{"formula": "polar Pca2₁ phase of ZrO2 with 6.25 cat.% Lu and 6.25 cat.% Ta", "case": "stress-free, one quasi-random Zr28Lu2Ta2O64 cell", "xc": "r²SCAN", "remark": "not checked against measurements", "Hill bulk modulus [GPa]": 202, "Hill shear modulus [GPa]": 105}
{"formula": "polar Pca2₁ phase of Hf0.5Zr0.5O2 with 6.25 cat.% Ga and 6.25 cat.% Ta", "case": "stress-free, one quasi-random Hf14Zr14Ga2Ta2O64 cell", "xc": "r2SCAN+rVV10", "remark": "not checked against measurements", "Hill bulk modulus [GPa]": 202, "Hill shear modulus [GPa]": 106}
{"formula": "barium-doped ZrO2 in the polar Pca2_1 phase, Ba on 9.38% of cation sites with compensating V_O on 4.69% of O sites", "case": "stress-free, one quasi-random Zr29Ba3O61 cell", "xc": "r2SCAN+rVV10", "remark": "not checked against measurements; the polar phase is strongly distorted", "Hill bulk modulus [GPa]": 171, "Hill shear modulus [GPa]": 70}
{"formula": "monoclinic (P21/c) ZrO2 where Y and Ce occupy 6.25% and 3.12% of the cation sites and compensating vacancies occupy 1.56% of the O sites", "case": "stress-free, one quasi-random Zr29Y2CeO63 cell", "xc": "r2SCAN+rVV10", "remark": "not checked against measurements", "Hill bulk modulus [GPa]": 167, "Hill shear modulus [GPa]": 87}
{"formula": "charge-compensated Tm-doped tetragonal Hf0.5Zr0.5O2 (P42/nmc) with Tm on 18.8% of cation sites and vacancies on 4.69% of O sites", "case": "stress-free, one quasi-random Hf13Zr13Tm6O61 cell", "xc": "r2SCAN+rVV10", "remark": "not checked against measurements; nearer to cubic than to tetragonal", "Hill bulk modulus [GPa]": 205, "Hill shear modulus [GPa]": 72}
{"formula": "polar Pca2₁ ZrO2 with cation-site Nb and anion-site N fractions of 12.5% and 6.25% respectively", "case": "stress-free, one quasi-random Zr28Nb4O60N4 cell", "xc": "HSE", "remark": "not checked against measurements", "Hill bulk modulus [GPa]": 204, "Hill shear modulus [GPa]": 108}
{"formula": "beryllium-doped ZrO2 in the polar Pca2_1 phase, Be on 9.38% of cation sites with compensating V_O on 4.69% of O sites", "case": "stress-free, one quasi-random Zr29Be3O61 cell", "xc": "LDA", "remark": "not checked against measurements; the polar phase is strongly distorted; a more distorted form of the stress-free polar phase is lower", "Hill bulk modulus [GPa]": 199, "Hill shear modulus [GPa]": 83}
{"formula": "polar orthorhombic Hf0.5Zr0.5O2 (space group 29) with a cation-site C fraction of 6.25%", "case": "stress-free, one quasi-random Hf15Zr15C2O64 cell", "xc": "GGA-PBEsol", "remark": "not checked against measurements", "Hill bulk modulus [GPa]": 197, "Hill shear modulus [GPa]": 93}
{"formula": "polar o-HfO2 (Pca21) with 12.5% La on the cation sublattice in adjacent-site clusters and 3.12% compensating vacancies on the O sublattice", "case": "stress-free, Hf28La4O62 cell", "xc": "HSE", "remark": "not checked against measurements; the polar phase is strongly distorted; uncertain, as one strain is very soft", "Hill bulk modulus [GPa]": 201, "Hill shear modulus [GPa]": 87}
{"formula": "Dy-doped monoclinic Hf0.5Zr0.5O2 (P21/c) with Dy on 18.8% of cation sites and charge-compensating vacancies on 4.69% of O sites", "case": "stress-free, one quasi-random Hf13Zr13Dy6O61 cell", "xc": "r2SCAN+rVV10", "remark": "not checked against measurements", "Hill bulk modulus [GPa]": 180, "Hill shear modulus [GPa]": 85}
{"formula": "polar Pca2₁ phase of HfO2 with 12.5 cat.% Y and 12.5 cat.% Nb", "case": "stress-free, one quasi-random Hf24Y4Nb4O64 cell", "xc": "HSE", "remark": "not checked against measurements", "Hill bulk modulus [GPa]": 181, "Hill shear modulus [GPa]": 103}
{"formula": "polar orthorhombic (Pca21) ZrO2 with Al on 6.25% of the cation sites, Sc on 6.25% of the cation sites and compensating vacancies on 3.12% of the O sites", "case": "stress-free, one quasi-random Zr28Al2Sc2O62 cell", "xc": "r2SCAN+rVV10", "remark": "not checked against measurements; a more distorted form of the stress-free polar phase is lower", "Hill bulk modulus [GPa]": 192, "Hill shear modulus [GPa]": 85}
{"formula": "Sr+Mo co-substituted ZrO2 with the tetragonal P42/nmc structure (cation-site fractions: 3.12% Sr, 3.12% Mo)", "case": "stress-free, one quasi-random Zr30SrMoO64 cell", "xc": "r2SCAN+rVV10", "remark": "not checked against measurements", "Hill bulk modulus [GPa]": 183, "Hill shear modulus [GPa]": 64}
{"formula": "m-phase HfO2 (P21/c), Mo dopant at 6.25% of cation sites, compensating cation vacancies at 3.12% of cation sites", "case": "stress-free, one quasi-random Hf29Mo2O64 cell", "xc": "r2SCAN+rVV10", "remark": "not checked against measurements", "Hill bulk modulus [GPa]": 176, "Hill shear modulus [GPa]": 97}
{"formula": "magnesium-doped Hf0.5Zr0.5O2 in the polar Pca2_1 phase, Mg on 6.25% of cation sites with compensating V_O on 3.12% of O sites", "case": "stress-free, one quasi-random Hf15Zr15Mg2O62 cell", "xc": "r²SCAN", "remark": "not checked against measurements", "Hill bulk modulus [GPa]": 204, "Hill shear modulus [GPa]": 97}
{"formula": "polar orthorhombic (Pca21) Hf0.5Zr0.5O2 with Ge on 6.25% of the cation sites and Ti on 6.25% of the cation sites", "case": "stress-free, one quasi-random Hf14Zr14Ge2Ti2O64 cell", "xc": "r2SCAN+rVV10", "remark": "not checked against measurements; uncertain, as one strain is very soft", "Hill bulk modulus [GPa]": 176, "Hill shear modulus [GPa]": 93}